ScIrNiIn (F-43m), neutral Vac<sub>Ni</sub>, relative to the pure elements, supercell of 32 atoms by rMS-RPBEl (remark: doubtful: it includes the strain energy of another functional's geometry) => E<sub>form</sub> 0.23 eV